Compound  Symmetry  System  experiment  Method  Remark  Result
AuPS4  #2  -  -  DD-RSH-CAM with spin-orbit coupling  -  calculated E_g^dir − E_g (DD-RSH-CAM) 0.46 eV
Ir2OsO6  Pbcn  -  -  DFT-r2SCAN  -  magnetic moment 0.00 μ_B/atom
MnFe6Si  #65  -  -  DFT-r2SCAN  -  ΔV/V_0 on N insertion 9.9 %; average binding energy of interstitial N 0.43 eV; moles of N atoms taken up per mole of host formula units 1; energy above the convex hull of competing phases when fully loaded with nitrogen 200 meV/atom; abs(ΔV) per N atom added 9.2 Å3
Cd3In4Se9  C2  (10-3) surface  -  r²SCAN+rVV10  -  specific surface energy 0.57 J/m²
WBe2C2  #194  -  -  DFT-r2SCAN  -  calculated band gap E_g 0.00 eV
Nb4Mn6ZnGa  #164  -  -  DFT-PBEsol  the magnetic order is undecided  magnetic moment 0.15 μ_B/atom
Sr3AlWN5  #2  -  -  DFT-r2SCAN  -  E_form -1.24 eV/atom
In3WO6  #148  -  -  DFT-r2SCAN  -  magnetic moment 0.00 μ_B/atom
CuMnO3  #44  -  -  r²SCAN+U  -  E_form -1.34 eV/atom
LaFe4Ga8  #139  -  -  DFT-r2SCAN  -  volume 15.4 Å³/atom
ZnAl2TaS6  #10  -  -  r²SCAN+rVV10  -  E_form -1.19 eV/atom
SiSO4  #4  -  -  r²SCAN+rVV10  -  magnetic moment 0.00 μ_B/atom
InTi2Se4  Fd-3m  -  -  DFT-r2SCAN  the magnetic order is undecided  magnetic moment 0.40 μ_B/atom
Mn2Co3Ga  #194  double counting: fixed, bands: r2scan, kelvin: 600  -  r²SCAN+DMFT at 600 K with a fixed double counting  -  magnetic-ion share of the DMFT DOS at the gap edge where that share is smaller (0 if gapless or if a wide band sets the gap) 0.00 %; mean long-time local moment on manganese in dynamical mean-field theory 3.58 μ_B
orthorhombic CoTe2  Pnnm  (110) surface  -  r²SCAN+D4  -  specific surface energy 0.71 J/m²
RuO4  #218  without spin polarization  RuO4 (brown): density = 3.29 g/cm³  r²SCAN+rVV10  -  crystallographic density D_x 3.82 g/cm³; atomization energy per atom 4.30 eV/atom
Mn2Rh2C  P4/mmm  -  -  DFT-r2SCAN  -  magnetic moment 0.00 μ_B/atom
Mn2HfV2O6  #62  -  -  r²SCAN+U  -  volume 11.4 Å³/atom
AgAu(OH)2  #5  -  -  r²SCAN+rVV10  -  magnetic moment 0.00 μ_B/atom
NiFeHfO5  #14  -  -  r²SCAN+U  -  magnetic moment 0.00 μ_B/atom
MnZrGeN3  #5  -  -  DFT-r2SCAN  -  site magnetic moment (max.) 3.75 μ_B; magnetization 0.00 T; absolute spin polarisation at the Fermi level 16 %; ferromagnetic stabilization energy relative to the lowest competing magnetic order -280 meV per magnetic atom
Na3FeMo2O9  #160  -  -  r²SCAN+U  -  volume 13.6 Å³/atom
K5Ag8TbF32  #89  -  -  DFT-HSE06  4f levels left out  calculated band gap E_g 3.84 eV
MnCrN2  #123  -  -  DFT-r2SCAN  -  magnetic moment 0.00 μ_B/atom